Simulation summary

DFT-LDA run on Ca3Ag2Ge (P4/mmm) finished: density of electronic states g(E) within roughly 0.2 eV on either side of the Fermi level = 0.484 states/eV per atom
DFT-LDA run on PdNiTe4 (P2/m), shear strain of +6.75% between the [001] and [010] directions finished: density of electronic states g(E) within roughly 0.2 eV on either side of the Fermi level = 0.465 states/eV per atom, strain energy per atom = 14.96 meV atom⁻¹, shear stress = 3.092 GPa
HSE run on Ta3Al5 (Pmmm) finished: density of electronic states g(E) within roughly 0.2 eV on either side of the Fermi level = 0.395 states/eV per atom
optB86b-vdW run on Ti3C2N (I4/mmm) finished: density of electronic states g(E) within roughly 0.2 eV on either side of the Fermi level = 0.272 states/eV per atom
r2SCAN+D3(BJ) run on La4AsPI4 (C2/m) finished: density of electronic states g(E) within roughly 0.2 eV on either side of the Fermi level = 0.359 states/eV per atom
DFT-LDA run on LaPdGaAl (R3m) finished: density of electronic states g(E) within roughly 0.2 eV on either side of the Fermi level = 0.675 states/eV per atom, ⟨v_F⟩ = 3.762 10⁵ m/s
SCAN run on Ti4RhPd (P4/mmm) finished: density of electronic states g(E) within roughly 0.2 eV on either side of the Fermi level = 0.623 states/eV per atom
r2SCAN+rVV10 run on WSTe (C2/m) finished: density of electronic states g(E) within roughly 0.2 eV on either side of the Fermi level = 0.311 states/eV per atom
MS2 run on Ru4RhPt (P-6m2) finished: density of electronic states g(E) within roughly 0.2 eV on either side of the Fermi level = 1.061 states/eV per atom
DFT-LDA run on RuIr3 (Pmmm) finished: density of electronic states g(E) within roughly 0.2 eV on either side of the Fermi level = 0.956 states/eV per atom, ⟨v_F⟩ = 5.407 10⁵ m/s
DFT-LDA run on Hf2CCd (R3m), lattice parameters set to Hf2CSn values finished: density of electronic states g(E) within roughly 0.2 eV on either side of the Fermi level = 0.592 states/eV per atom, ⟨v_F⟩ = 3.254 10⁵ m/s
GGA-PBEsol run on Ba3Mn2O5 (Immm), lattice parameters set to Ba3Cu2O5 values finished: density of electronic states g(E) within roughly 0.2 eV on either side of the Fermi level = 0.178 states/eV per atom, spin polarization near the Fermi level = -7.95 %, maximum site-projected spin moment = 2.963 μB
DFT-LDA run on B2 PdCu (Pm-3m), at 4 GPa finished: density of electronic states g(E) within roughly 0.2 eV on either side of the Fermi level = 0.964 states/eV per atom, ⟨v_F⟩ = 3.182 10⁵ m/s
GGA-PBEsol run on ZrZn2Si (P4/mmm), lattice parameters set to TiZn2Si values finished: density of electronic states g(E) within roughly 0.2 eV on either side of the Fermi level = 0.224 states/eV per atom, ⟨v_F⟩ = 8.805 10⁵ m/s, unscreened plasma energy averaged over polarisation directions = 6.114 eV, in-plane Drude plasma frequency = 6.488 eV, free-carrier plasma energy in the c direction = 5.287 eV, direction-averaged ρλ = 13.30 10⁻¹⁶ Ω m²
LDA (VWN) run on BaCuAlSi2 (I-4m2) finished: density of electronic states g(E) within roughly 0.2 eV on either side of the Fermi level = 0.230 states/eV per atom
HSE run on PdAg3 (Pm-3m) (remark: doubtful) finished: density of electronic states g(E) within roughly 0.2 eV on either side of the Fermi level = 0.211 states/eV per atom
SCAN run on V4LiCuC2 (P-6m2) finished: density of electronic states g(E) within roughly 0.2 eV on either side of the Fermi level = 0.744 states/eV per atom
r²SCAN run on CdHfAs2 (R-3m) finished: density of electronic states g(E) within roughly 0.2 eV on either side of the Fermi level = 0.192 states/eV per atom, ⟨v_F⟩ = 5.183 10⁵ m/s
r²SCAN run on NiAl3 (C2/m), -1% uniaxial strain along [100] finished: density of electronic states g(E) within roughly 0.2 eV on either side of the Fermi level = 0.453 states/eV per atom, ⟨v_F⟩ = 6.581 10⁵ m/s, strain energy per atom = 0.338 meV atom⁻¹, stress along the uniaxial loading direction (positive for tension) = -0.583 GPa
GGA-PBEsol run on InMg (P4/mmm) finished: density of electronic states g(E) within roughly 0.2 eV on either side of the Fermi level = 0.392 states/eV per atom
GGA-PBEsol run on Ce3GaN (Pm-3m) finished: density of electronic states g(E) within roughly 0.2 eV on either side of the Fermi level = 1.990 states/eV per atom, spin polarization near the Fermi level = 31.57 %, polycrystalline shear modulus in the Voigt-Reuss-Hill approximation = 49.28 GPa, E_VRH = 123.0 GPa, elastic stiffness coefficient c11 = 176.4 GPa, elastic stiffness coefficient c12 = 34.16 GPa
r²SCAN run on Pd3WS3Se2 (Cm) (remark: doubtful: the average over energy may be far from the value at the Fermi level itself, and can even change the other way) finished: density of electronic states g(E) within roughly 0.2 eV on either side of the Fermi level = 0.411 states/eV per atom
DFT-LDA run on Sc2PtAg (P4/mmm) (remark: doubtful) finished: density of electronic states g(E) within roughly 0.2 eV on either side of the Fermi level = 0.758 states/eV per atom
r2SCAN+SOC run on Mg2PtCu (P4/mmm) (remark: doubtful) finished: density of electronic states g(E) within roughly 0.2 eV on either side of the Fermi level = 0.293 states/eV per atom, ⟨v_F⟩ = 9.039 10⁵ m/s
GGA-PBEsol run on AuInAg2 (P4/mmm) finished: density of electronic states g(E) within roughly 0.2 eV on either side of the Fermi level = 0.265 states/eV per atom, polycrystalline shear modulus in the Voigt-Reuss-Hill approximation = 16.00 GPa, E_VRH = 45.64 GPa, elastic stiffness coefficient c11 = 117.0 GPa, elastic stiffness coefficient c12 = 88.58 GPa, elastic stiffness coefficient c13 = 102.9 GPa
r²SCAN run on Nb4Cr (I4/m) finished: density of electronic states g(E) within roughly 0.2 eV on either side of the Fermi level = 1.224 states/eV per atom, polycrystalline shear modulus in the Voigt-Reuss-Hill approximation = 13.65 GPa, E_VRH = 39.97 GPa, elastic stiffness coefficient c11 = 217.5 GPa, elastic stiffness coefficient c12 = 170.7 GPa, elastic stiffness coefficient c13 = 155.2 GPa
r2SCAN+SOC run on Ni6AlSi (P4/mmm) finished: density of electronic states g(E) within roughly 0.2 eV on either side of the Fermi level = 0.604 states/eV per atom, maximum site-projected spin moment = 0.230 μB, maximum magnitude of the site-projected orbital moment = 0.015 μB
r²SCAN run on CaRhZn5 (P4/mmm) finished: density of electronic states g(E) within roughly 0.2 eV on either side of the Fermi level = 0.463 states/eV per atom
HSEsol run on LaPdZn2Si (Imm2) finished: density of electronic states g(E) within roughly 0.2 eV on either side of the Fermi level = 0.368 states/eV per atom
OFR2 run on LaTiPt2Zn (I-4m2) finished: density of electronic states g(E) within roughly 0.2 eV on either side of the Fermi level = 1.081 states/eV per atom
HSE run on LaIr (P63/mmc) finished: density of electronic states g(E) within roughly 0.2 eV on either side of the Fermi level = 0.307 states/eV per atom, ⟨v_F⟩ = 5.267 10⁵ m/s
rMS-RPBEl run on MgRh2Si (Fm-3m) finished: density of electronic states g(E) within roughly 0.2 eV on either side of the Fermi level = 0.305 states/eV per atom, ⟨v_F⟩ = 4.646 10⁵ m/s